NbSe<sub>2</sub>Br<sub>2</sub> [P-1, triclinic] was studied in HSE06+D3, where its theoretical minimum direct band gap equals 1.84 eV, its crystal density equals 5.57 g cm⁻³ and its energy relative to competing phases equals -33 meV per atom.
Within r²SCAN, EuZnAsF [P4/nmm, tetragonal] is found to have a crystal density of 6.95 g cm⁻³, an energy relative to competing phases of -13 meV per atom and a cohesive energy (E<sub>coh</sub>) of 3.92 eV per atom.
Within r²SCAN, SrAuPb [F-43m, cubic] is found to have a crystal density of 8.89 g cm⁻³, an energy relative to competing phases of 109 meV per atom, a cohesive energy (E<sub>coh</sub>) of 3.28 eV per atom and a DOS at E<sub>F</sub> of 0.92 per eV per atom.
Within r²SCAN, Ca3Cu7Al2 [R-3m] is found to have a net spin moment of 0.00 μ_B/atom.
Within r²SCAN, Y<sub>4</sub>MgNi<sub>4</sub>H [Imm2, orthorhombic] (spin polarization neglected) is found to have a theoretical bandgap of 0.00 eV.
Within DD-r2SCANH, Na3Sc2O4F [R-3m] is found to have a lowest direct band-to-band transition energy minus band gap in DD-r2SCANH of 0.61 eV.
Within GGA-PBE, CaIrAl [Pnma, orthorhombic] is found to have a net spin moment of 0.00 μ_B/atom.
the PbPtF<sub>6</sub> (11-20) surface [R-3, rhombohedral] was studied in band alignment in G0W0 (on r2SCAN's bands), where its IP (G0W0) equals 10.29 eV and its G0W0 electron affinity of the most stable surface equals 5.02 eV.